Calculated properties

[r2SCAN+U] MnCo4Ba5O14 (space group No. 4): energy above the hull (EAH) = 14 meV per atom, volumetric mass density = 6.01 g cm⁻³
[r2SCAN+rVV10] HfInF5 (space group No. 71): energy above the hull (EAH) = 176 meV per atom, cohesion energy = 5.28 eV per atom, volumetric mass density = 5.62 g cm⁻³, energy of formation including the spin-orbit interaction = -3.307 eV per atom